Simulation summary

Crystal  System  Method  Remark  Result
aqueous-phase Br2 oxidation of the Ge-H bond in the GeH(GeH3)2-H cluster model of Ge  oxidation by a one-step mechanism, 1 mol dm⁻³ etchant, 3 explicit water molecules added  r2SCAN-D4/SMD//B3LYP-D4  this method missed its lab check; rough, as its top isn't a saddle; ωB97M-V's barriers for Ge and SiGe are far above those from measured etch rates  overall free-energy barrier ΔG‡ (25 °C, largest climb from the reactants or any earlier minimum) 39.5 kJ/mol; log10(k_Eyring/s⁻¹) per bond at 25 °C with 1 mol/L etchant 5.9
F⁻-induced Sn–N scission under aqueous conditions in the SnF3-NHSn(OH)3 cluster model of an oxidized tin nitride surface  3 additional explicit H₂O, etchant at 1 mol L⁻¹, path starting with binding of the new group at the metal center  PBE0-D3(BJ)/SMD//B3LYP-D4  this method missed its lab check; a lower path may exist; the metal has fewer neighbors than in many solids, so may react far more easily than its film; the metal may hold too few waters; ωB97M-V's barriers on metals are below measured ones; forms with a further bridge, which can be much lower, were left out  overall free-energy barrier ΔG‡ (25 °C, largest climb from the reactants or any earlier minimum) 111.5 kJ/mol; log10(k_Eyring/s⁻¹) per bond at 25 °C with 1 mol/L etchant -6.7
the aqueous oxidation of the Si-Si bond of SiHF2-SiH3 (a cluster model of silicon) by ClO⁻  3 further explicit waters, etchant at 1 mol/L, multistep oxidation  LC-ωPBE-D3(BJ)/SMD//B3LYP-D4  this method missed its lab check; another path, with a much lower barrier, may be taken instead; a deeper minimum may come first, from which it would be higher; rough, as its top isn't a saddle; only the oxidant's O transfer was searched, and its Cl transfer may be much faster  overall free-energy barrier ΔG‡ (25 °C, largest climb from the reactants or any earlier minimum) 41.0 kJ/mol; log10(k_Eyring/s⁻¹) per bond at 25 °C with 1 mol/L etchant 5.6
reaction in which HO2⁻ in water oxidizes the silicon–silicon bond of the Si model cluster Si(SiH3)(OH)2-SiH3  with 4 extra water molecules treated explicitly, 1 mol L⁻¹ etchant, oxidation via a multistep mechanism  ωB97M-V/SMD//B3LYP-D4  this method missed its lab check  overall free-energy barrier ΔG‡ (25 °C, largest climb from the reactants or any earlier minimum) 28.2 kJ/mol; log10(k_Eyring/s⁻¹) per bond at 25 °C with 1 mol/L etchant 7.8
HF2⁻ attack, with NH4⁺, on the Si-Si bond of SiF2-Si in water, at an edge site of a ten-atom Si cluster capped with H that models a Si(100) surface  3 extra explicit H2O, [preassociated etchant] = 1 M, associative mechanism  LC-ωPBE-D3(BJ)/SMD//B3LYP-D4  this method missed its lab check  overall free-energy barrier ΔG‡ (25 °C, largest climb from the reactants or any earlier minimum) 75.7 kJ/mol; log10 of the pseudo-first-order Eyring rate constant per bond in s⁻¹ at 25 °C and 1 mol/L preassociated etchant -0.5
aqueous InF2(H2O)-NHIn(OH)2(H2O) + HF + H3O⁺ reaction (In–N cleavage, InN cluster model)  reactants plus 3 explicit H2O, preformed etchant complex conc. 1 M, incoming group attaches to the metal first  PBE0-D3(BJ)/SMD//B3LYP-D4  this method missed its lab check; the metal has fewer neighbors than in many solids, so may react far more easily than its film; the metal may hold too few waters; ωB97M-V's barriers on metals are below measured ones; forms with a further bridge, which can be much lower, were left out  overall free-energy barrier ΔG‡ (25 °C, largest climb from the reactants or any earlier minimum) 78.3 kJ/mol; log10 of the pseudo-first-order Eyring rate constant per bond in s⁻¹ at 25 °C and 1 mol/L preassociated etchant -0.9
the aqueous cleavage of the Si-C bond of Si(CH3)(OH)2-CH3 (a cluster model of a low-k organosilicate) by F⁻  3 further explicit waters, etchant at 1 mol/L, associative path  ωB97M-V/C-PCM//B3LYP-D4  this method missed its lab check  overall free-energy barrier ΔG‡ (25 °C, largest climb from the reactants or any earlier minimum) 160.0 kJ/mol; log10(k_Eyring/s⁻¹) per bond at 25 °C with 1 mol/L etchant -15.2
HCl-assisted oxidation by H2O2 in water of the Ge-Si bond in a GeH(SiH3)(OH)-SiH3 cluster representing SiGe  3 more H2O in the explicit shell, preassociated etchant at 1 mol/L, alternative to the lowest route, oxidation via several elementary steps  ωB97M-V/SMD//B3LYP-D4  this method missed its lab check; ωB97M-V's barriers for Ge and SiGe are far above those from measured etch rates  overall free-energy barrier ΔG‡ (25 °C, largest climb from the reactants or any earlier minimum) 88.7 kJ/mol
cleavage of the ring Si-Si bond SiH2-SiH2 of SiH2(SiH2)5 by aqueous F⁻ (amorphous silicon cluster model)  associative attack at 1 molar etchant, with 3 more water molecules included explicitly  ωB97M-V/C-PCM//B3LYP-D4  this method missed its lab check  overall free-energy barrier ΔG‡ (25 °C, largest climb from the reactants or any earlier minimum) 85.1 kJ/mol; log10(k_Eyring/s⁻¹) per bond at 25 °C with 1 mol/L etchant -2.1
aqueous cleavage of the Si-C bond of SiF3-CH2Cl (a cluster model of a low-k film, as made or after a plasma) by water  pure water, 3 explicit water molecules added, via the associative pathway  ωB97M-V/C-PCM//B3LYP-D4  this method missed its lab check  overall free-energy barrier ΔG‡ (25 °C, largest climb from the reactants or any earlier minimum) 140.3 kJ/mol; lg(k/s⁻¹) per bond from Eyring theory in pure H2O at 25 °C -11.8
SiF3-N(SiH3)2 + H3O⁺ acid hydrolysis reaction in water (Si–N cleavage, silicon nitride cluster model)  associative attack at 1 molar etchant, with 6 more water molecules included explicitly  ωB97M-V/C-PCM//B3LYP-D4  this method missed its lab check; probably too high, as the hydronium must stay beside the bond; ωB97M-V's Si-N barriers are far below those from measured etch rates  overall free-energy barrier ΔG‡ (25 °C, largest climb from the reactants or any earlier minimum) 52.4 kJ/mol; log10(k_Eyring/s⁻¹) per bond at 25 °C with 1 mol/L etchant 3.6
etch reaction of GeH2(OH)-GeH3 with NH4⁺/HF2⁻ (germanium cluster model, Ge-Ge bond breaking, aqueous)  with 3 extra waters treated explicitly, 1 mol L⁻¹ preassembled etchant, direct pathway involving no adduct  LC-ωPBE-D3(BJ)/SMD//B3LYP-D4  this method missed its lab check; ωB97M-V's barriers for Ge and SiGe are far above those from measured etch rates  overall free-energy barrier ΔG‡ (25 °C, largest climb from the reactants or any earlier minimum) 148.5 kJ/mol; log10 of the pseudo-first-order Eyring rate constant per bond in s⁻¹ at 25 °C and 1 mol/L preassociated etchant -13.2